formula; space group; method; ΔH_mix relative to Hg3Zn2SeTe4 (Cm) and Hg3Cd2SeTe4 (Cm) [meV/atom]
ordered Hg0.6Zn0.2Cd0.2Se0.2Te0.8; Cm, no. 8; PBEsol; -1.825